1. Mn3Sn in Fm-3m: r2SCAN (remark: not the ground state) energy of formation 0.08 eV/atom
2. PtNi3Sc2 in R-3m, rhombohedral: SevenNet-l3i5 (machine-learned potential) lowest optical phonon at the zone centre (negative if imaginary) 61.46 cm⁻¹
3. Zn4Hg2S3Se3 in P3m1, trigonal, under uniaxial strain of +2% in the [0001] direction, other dimensions fixed: r2SCAN (remark: without LO-TO splitting) top optical phonon 320 cm-1
4. NiGeSb in R-3m, rhombohedral: PBEsol calculated band gap 0.00 eV
5. In2LaNaCl6 in R3, rhombohedral: EV93 mean electronic relative permittivity 3.167, long-wavelength refractive index (mean over directions) 1.780, birefringence (extraordinary less ordinary index) -0.010
6. Ti2NiSi2 in P4/mbm: PET-OMat-S (machine-learned potential) energy of formation -0.76 eV/atom
7. HfLaP2 in R-3m, rhombohedral: PBEsol bulk modulus 111 GPa
8. SrMgIn2 in Fm-3m: SevenNet-0 (machine-learned potential) volume 28.5 Å³/atom